Simulation summary

r²SCAN+D3(BJ)-ATM predicts that Sr3Ca5N4F4 (Cm) (remark: doubtful) has a harmonic mean of the directional hole effective masses of 2.415 m_0. DFT (r2SCAN) predicts that BaSr$_{2}$WO$_{6}$ (C2/m, monoclinic) has a harmonic mean of the directional hole effective masses of 3.195 m_0 and a maximum zone-centre vibrational frequency of the computational cell of 792.6 cm^-1. DFT (r2SCAN) gives BeZnS$_{2}$ (Pmc2$_{1}$, orthorhombic) a harmonic mean of the directional hole effective masses of 0.605 m_0 and a total energy with respect to the P$\bar{4}$m2 structure of -6.28 meV/atom. WC gives Rb$_{2}$Li$_{2}$ZrTe$_{4}$ (C222, orthorhombic) a harmonic mean of the directional hole effective masses of 0.623 m_0.